Calculated properties

## RuPt₂Te₆ (C2/m, #12)
PET-OMAD-S (machine-learned potential) results
isotropic shear modulus μ (Hill approximation): 20.50 GPa
isotropic Young's modulus in the Voigt–Reuss–Hill (VRH) scheme: 55.48 GPa

## Ba₂SnTaO₆ (P4/mmm, #123)
MACE-MPA-0 (machine-learned potential) results
isotropic shear modulus μ (Hill approximation): 71.53 GPa
isotropic Young's modulus in the Voigt–Reuss–Hill (VRH) scheme: 173.1 GPa
elastic modulus C11: 222.9 GPa
elastic modulus C12: 56.98 GPa
elastic modulus C13: 46.65 GPa
elastic modulus C33: 161.2 GPa

## HfZr2N3 (Cm)
PET-OMAD-S (machine-learned potential) results
isotropic shear modulus μ (Hill approximation): 145.8 GPa
isotropic Young's modulus in the Voigt–Reuss–Hill (VRH) scheme: 361.3 GPa
Poisson's ratio (Voigt–Reuss–Hill average): 0.239
polycrystalline longitudinal sound velocity: 6.649 km/s
shear sound speed (polycrystalline): 3.895 km/s
Debye temperature derived from elastic moduli: 568.0 K

## TeMoO₆ (P2₁/m, #11)
SevenNet-l3i5 (machine-learned potential) results
isotropic shear modulus μ (Hill approximation): 101.6 GPa
isotropic Young's modulus in the Voigt–Reuss–Hill (VRH) scheme: 245.9 GPa

## LiNbMoO₆ (R3, #146)
PET-OMat-S (machine-learned potential) results
isotropic shear modulus μ (Hill approximation): 27.12 GPa
isotropic Young's modulus in the Voigt–Reuss–Hill (VRH) scheme: 70.80 GPa
elastic modulus C11: 115.0 GPa
elastic modulus C12: 18.16 GPa
elastic modulus C13: 30.93 GPa
elastic modulus C33: 167.2 GPa

## AuCd₃ (Pm3̄m, #221)
PET-OMat-S (machine-learned potential) results
isotropic shear modulus μ (Hill approximation): 6.48 GPa
isotropic Young's modulus in the Voigt–Reuss–Hill (VRH) scheme: 18.77 GPa
elastic modulus C11: 76.50 GPa
elastic modulus C12: 52.50 GPa
elastic modulus C44: 4.18 GPa

## Mn4ZnO8 (C2/m)
CHGNet 0.3.0 (machine-learned potential) results
isotropic shear modulus μ (Hill approximation): 23.58 GPa
isotropic Young's modulus in the Voigt–Reuss–Hill (VRH) scheme: 63.53 GPa
Poisson's ratio (Voigt–Reuss–Hill average): 0.347
polycrystalline longitudinal sound velocity: 4.764 km/s
shear sound speed (polycrystalline): 2.305 km/s
Debye temperature derived from elastic moduli: 337.9 K

## InGa5Sc2N8 (P-42m)
MACE-MPA-0 (machine-learned potential) results
isotropic shear modulus μ (Hill approximation): 59.66 GPa
isotropic Young's modulus in the Voigt–Reuss–Hill (VRH) scheme: 154.9 GPa
elastic modulus C11: 179.8 GPa
elastic modulus C12: 101.9 GPa
elastic modulus C13: 102.5 GPa
elastic modulus C33: 176.9 GPa

## PbGe (F4̄3m, #216)
PET-OMat-S (machine-learned potential) results
isotropic shear modulus μ (Hill approximation): 22.12 GPa
isotropic Young's modulus in the Voigt–Reuss–Hill (VRH) scheme: 54.05 GPa
elastic modulus C11: 54.81 GPa
elastic modulus C12: 21.16 GPa
elastic modulus C44: 26.57 GPa

## TiSiC₂ (P3m1, #156)
PET-MAD-S 1.6 (machine-learned potential) results
isotropic shear modulus μ (Hill approximation): 96.82 GPa
isotropic Young's modulus in the Voigt–Reuss–Hill (VRH) scheme: 247.8 GPa
elastic modulus C11: 353.7 GPa
elastic modulus C12: 127.6 GPa
elastic modulus C13: 127.1 GPa
elastic modulus C33: 243.1 GPa

## CdCu5O6 (Cm)
MACE-MPA-0 (machine-learned potential) results
isotropic shear modulus μ (Hill approximation): 15.70 GPa
isotropic Young's modulus in the Voigt–Reuss–Hill (VRH) scheme: 44.74 GPa

## CSiO₄ (I4₁md, #109)
SevenNet-l3i5 (machine-learned potential) results
isotropic shear modulus μ (Hill approximation): 73.54 GPa
isotropic Young's modulus in the Voigt–Reuss–Hill (VRH) scheme: 193.1 GPa
elastic modulus C11: 313.9 GPa
elastic modulus C12: 74.65 GPa
elastic modulus C13: 140.7 GPa
elastic modulus C33: 212.2 GPa

## Sr₂FeVO₆ (P4/mmm, #123)
PET-OMat-S (machine-learned potential) results
isotropic shear modulus μ (Hill approximation): 88.46 GPa
isotropic Young's modulus in the Voigt–Reuss–Hill (VRH) scheme: 219.2 GPa
elastic modulus C11: 251.6 GPa
elastic modulus C12: 82.67 GPa
elastic modulus C13: 91.97 GPa
elastic modulus C33: 223.9 GPa

## Mg₃CdN₂I₂ (Cmm2, #35)
GGA-PBEsol results
isotropic shear modulus μ (Hill approximation): 18.89 GPa
isotropic Young's modulus in the Voigt–Reuss–Hill (VRH) scheme: 50.91 GPa

## IrNiSi₄ (R3̄m, #166)
PET-OMat-S (machine-learned potential) results
isotropic shear modulus μ (Hill approximation): 33.29 GPa
isotropic Young's modulus in the Voigt–Reuss–Hill (VRH) scheme: 93.30 GPa
elastic modulus C11: 196.1 GPa
elastic modulus C12: 132.0 GPa
elastic modulus C13: 137.0 GPa
elastic modulus C33: 213.8 GPa

## CuPb₃Se₂Te₂ (Pm, #6)
SevenNet-0 (machine-learned potential) results
isotropic shear modulus μ (Hill approximation): 13.78 GPa
isotropic Young's modulus in the Voigt–Reuss–Hill (VRH) scheme: 36.69 GPa
Poisson's ratio (Voigt–Reuss–Hill average): 0.331
polycrystalline longitudinal sound velocity: 2.733 km/s
shear sound speed (polycrystalline): 1.373 km/s
Debye temperature derived from elastic moduli: 145.7 K